First-principles data

compound; symmetry; case; measured; theory; remark; conduction-band effective mass [m_e]
LaNbO4 (lanthanum orthoniobate); P-4m2, #115; -; -; r2SCAN meta-GGA; doubtful; 0.73
InGaSc2N4; R3m; -1.5% biaxial strain in the (0001) plane; -; DFT (PBE); -; 0.22
ordered Hf0.5Ti0.5I4; P2, #3; -; -; mBJ; -; 3.03
SiZr2TiO8; C2/m, #12; -; -; r2SCAN meta-GGA; -; 1.08
SiCO4; Cmmm; -; -; r2SCAN+rVV10; -; 0.44
beta-cristobalite silicon(IV) oxide; Fd-3m, #227; uniaxial [001] strain of +1.2%; SiO2 (amorphous): electron mass = 0.5 m_e (film, tunnelling effective mass, thermally grown thin oxide, Fowler-Nordheim tunnelling); PBE+D3(BJ); -; 1.07
ordered Mg0.5Zn0.5Se; R3m, #160; under an applied pressure of 4.5 GPa; -; GLLB-SC; -; 0.17
Y3AgS3TeSe; P-6, #174; -; -; DFT (PBEsol); doubtful; 0.98
Ga3AlAs4; R3m; -; -; DFT (PBEsol); -; 0.04
K3TaNb2O9; Amm2; +3% biaxial strain in the (100) plane; -; r2SCAN meta-GGA; -; 0.62
TiVO4 (titanium vanadium oxide); P21/m, #11; -; -; PBE+U; -; 1.41
Pb2ZrSnO6 (lead zirconium tin oxide); Cm, #8; -; -; r2SCAN meta-GGA; -; 0.35
KHAs2O6; P21/c, #14; (100) in-plane biaxial strain of +3.6%; -; DFT (PBE); -; 0.55
YSc2InN4; I4/mmm; -; -; DFT (PBEsol); -; 0.30
CaBaF2Cl2; R-3m, #166; -; -; DFT (PBEsol); -; 1.00
LaBiAl2O6; P4/nbm; -; -; r2SCAN meta-GGA; -; 0.59
spinel Rh2MnO4; -; shear strain of +4.5% between the [001] and [110] directions; -; DFT (PBE); doubtful; 0.67
InNbC2; P63mc; on the lattice of InVC2; -; DFT (PBEsol); -; 0.36
ScGaBN3; P3m1, #156; in the GaAlBN3 lattice; -; DFT (PBE); -; 0.78
Al3As2Sb; P3m1, #156; -; -; DFT (PBEsol); -; 0.33
SnGeO2; Pmc21; -; -; MS2; -; 0.36
MgCdZnO3 (magnesium cadmium zinc oxide); Cm, #8; -; -; DFT-LDA; -; 0.16
Cu2ScAlO4 (copper scandium aluminum oxide); P-3m1, #164; -; -; RPBE; -; 0.57
SnGeSiSe6; P2, #3; -; -; DFT (PBEsol); -; 0.08
Sr3ZrSn2O9 (strontium zirconium tin oxide); Cmmm, #65; -; -; r2SCAN meta-GGA; -; 0.33
zinc-blende boron monophosphide; -; -; electron mass = 0.67 m_e (zincblende, 300 K); r2SCAN+rVV10; -; 0.30
YTlOSe; Pmm2; +1.6% biaxial strain in the (010) plane; -; DFT (PBEsol); -; 0.39
Cs2NiO2 (cesium nickel oxide); I4/mmm, #139; (001) in-plane biaxial strain of -2.4%; -; DFT (PBEsol); -; 3.58
KYTi2O6 (potassium yttrium titanium oxide); Amm2, #38; -; -; DFT (PBE); -; 1.76
In8Te4Se3S; -; free-standing 2D crystal; -; DFT (PBE); -; 0.19
Sc2Sn2SeTe4; Cm, #8; -; -; DFT (PBEsol); -; 0.69
BaTiO3 (barium metatitanate); I4/m, #87; -; BaTiO3 (P4mm): electron mass = 6.5 m_e; r2SCAN meta-GGA; -; 3.80